DFT results

We ran PBEsol on Ni12AlSi3 (space group P4/mmm) (+3% uniaxial strain along [001]) and found that its mean atomic volume is 10.6 Å³ per atom.
When LuScNb2Si2 (space group Ima2) is calculated with r²SCAN, the mean atomic volume is 19.1 Å³ per atom.
When BaRhSO6 (space group P312) is calculated with PBEsol, the mean atomic volume is 13.2 Å³ per atom.
We ran PBEsol on TiRuRhAl (space group F-43m) (-1.2% (110) biaxial strain) and found that its mean atomic volume is 13.4 Å³ per atom.